Computed values

Within DFT (LDA), orthorhombic Pb6Te3Se2S in Pmm2 (remark: doubtful: the gap is so narrow that the bands may be crossed or inverted) is found to have a calculated band gap E_g of 0.03 eV. The (11-20) face of rhombohedral Mg4Ag3Ge in R-3m (9.3 Å slab) was studied in DFT-r2SCAN, where its work function φ equals 4.02 eV. rhombohedral La8P3NS3 in R-3m was studied in DFT-HSE06, where its calculated band gap E_g equals 0.00 eV. triclinic Mn2TiSe4 in P-1 was studied in MS-PBEl, where its density of states N(E) averaged over approximately E_F ± 0.4 eV equals 0.369 states/eV per atom, its spin polarisation in the vicinity of the Fermi level equals 70.57 % and its largest on-site spin moment equals 4.262 μB. The (11-20) face of trigonal NaFeO6I in P312 (5.0 Å slab) was studied in DFT-r2SCAN, where its largest on-site spin moment equals 2.824 μB. K2Na2ZnCd3Bi2Sb2 in Cm was studied in DFT-r2SCAN, where its average volume per atom equals 30.5 Å3/atom. The (110) face of tetragonal Ti3Ru in P4/mmm (8.6 Å slab) was studied in DFT-r2SCAN, where its surface energy equals 2.03 J/m^2. A Ge dopant on a Sn site (Ge_Sn) (site 1 of 3) in monoclinic Zn3Al2Sn3N8 in Pm (sublattice concentration 1/6) was studied in DFT-r2SCAN, where its substitution energy equals -0.96 eV. A neutral P vacancy in BaRuRhP2 in I-4m2 (25-atom cell, from the pure elements) was studied in r2SCAN+SOC (remark: doubtful: it includes the strain energy of another functional's geometry), where its defect formation energy equals 3.58 eV. Within DFT-HSE06, a Lu dopant on an Y site (Lu_Y) in orthorhombic La3YSb4 in Cmmm (sublattice concentration 1/4) is found to have a density of states N(E) averaged over approximately E_F ± 0.4 eV of 0.091 states/eV per atom. A neutral Ga-on-In antisite (Ga_In) (site 1 of 2) in trigonal ScIn4GaN6 in P3 (36-atom host supercell) was studied in DFT-HSE06, where its calculated largest eigenvalue gap in the neighborhood of the Fermi level equals 1.930 eV and its calculated HOMO-LUMO energy gap ΔE_HL equals 1.930 eV. Within DFT-r2SCAN, rhombohedral CaIn2TiO6 in R3 is found to have an a of 5.448 Å and a cell length c of 14.53 Å. Within DFT-r2SCAN, a neutral Al-on-Ga antisite (5-fold site) in Ba2AuGa3Al4 in P-4m2 (30-atom cell) is found to have a density of states N(E) averaged over approximately E_F ± 0.4 eV of 0.342 states/eV per atom. Within BLYP, trigonal W2RuIr4Cu in P3m1 (remark: doubtful: it includes the strain energy of another functional's geometry) is found to have a ΔH_f of -0.04 eV per atom. Within DFT-r2SCAN, monoclinic V3GaO8 in Cm is found to have a ΔH_f of -2.46 eV per atom. The (100) face of orthorhombic TiCoGeSi in Pmn2_1 (7.6 Å slab) was studied in WC (remark: doubtful: it includes the strain energy of another functional's geometry), where its surface energy equals 1.61 J/m^2.